Compound & Space group & Method & Remark & Net magnetic moment [μB/atom] \\
\hline
BaCu2Se2 & Pnma & r²SCAN+rVV10 & - & 0.0 \\
PdRhSi & F$\bar{4}$3m & DFT-PBEsol & - & 0.0 \\
Ga$_{5}$Zn$_{4}$Pd$_{2}$Ca$_{3}$ & Immm & DFT-r2SCAN & - & 0.0 \\
NiLi$_{6}$Si$_{2}$ & R$\bar{3}$m & DFT-r2SCAN & - & 0.0 \\
BaMg2F6 & P4/mmm & DFT-r2SCAN & - & 0.0 \\
MgK$_{6}$O$_{4}$ & P6$_{3}$mc & DFT-r2SCAN & - & 0.0 \\
cubic CsSnI3 & Pm-3m & optB86b-vdW & - & 0.0 \\
CaYPd4Au2 & I4/mmm & DFT-r2SCAN & - & 0.0 \\
GaZnLi & Imm2 & DFT-PBEsol & - & 0.0 \\
ZrP$_{2}$S$_{6}$ & P4$_{2}$/m & r²SCAN+rVV10 & - & 0.0 \\
Li6Co7Al16 & Fm-3m & DFT-r2SCAN & - & 0.0 \\
TcTlO$_{4}$ & Pnma & r²SCAN+rVV10 & - & 0.0 \\
Bi$_{2}$LuO$_{4}$Br & P4/mmm & DFT-r2SCAN & - & 0.0 \\
rhombohedral CsTlBi$_2$S$_4$ & #166 & r²SCAN+rVV10 & - & 0.0 \\
VGaLi$_{2}$O$_{4}$ & I$\bar{4}$m2 & r²SCAN+U & the magnetic order is undecided & 0.0 \\
VLiK$_{2}$Cl$_{6}$ & Fm$\bar{3}$m & r²SCAN+rVV10 & - & 0.0 \\
K2ZnSb4 & I-42d & DFT-PBE & - & 0.0 \\
monoclinic ZnSiO$_{3}$ pyroxene & - & DFT-r2SCAN & - & 0.0 \\
ZnBr$_{2}$ & R$\bar{3}$m & r²SCAN+rVV10 & - & 0.0 \\
Mg2RhH2 & I4/mmm & DFT-r2SCAN & the magnetic order is undecided & 0.0 \\
SnCa$_{3}$O & P6$_{3}$/mmc & DFT-HSE06 & - & 0.0 \\
TlBrF$_{4}$ & I4/mcm & r²SCAN+rVV10 & - & 0.0 \\
TcZr$_{5}$ & C2/m & DFT-r2SCAN & - & 0.0 \\
MgCdO2 & R-3m & DFT-r2SCAN & - & 0.0 \\